Q: What does r2SCAN+U give for betaII-Li2MnSiO4?
A: The G is 47 GPa and the Young's modulus is 120 GPa.

Task: estimate the r2SCAN+rVV10 result for rock-salt SnTe [Fm-3m].
Answer: Wulff-averaged surface energy 0.38 J m-2, Wulff shape flatness 1, elongation of the equilibrium crystal habit 1, Wulff crystal sphericity 0.97 and E_f of a 5 nm nanoparticle -0.191 eV per atom